{"formula": "lithium strontium aluminum hydride LiSrAlH6", "sg": "F-43m, No. 216", "xc": "r²SCAN", "average volume per atom [Å3/atom]": 11.1}
{"formula": "tantalum platinum silicide TaPtSi", "sg": "Pnma, No. 62", "case": "element: Pt", "xc": "PBEsol, harmonic", "Pt RMS thermal displacement per Cartesian direction at 298 K from PBEsol [Å]": 0.069}